- TiN(100) on a BeAl2O4(010) substrate: r²SCAN+rVV10 shortest distance across 1.88 Å, interface dipole -0.250 eV
- Cr2AlC(0001) on an AlSb(111)B substrate, lattice match 2: r²SCAN+rVV10 (remark: this method failed a lab check: work of separation) work of separation 3.56 J/m²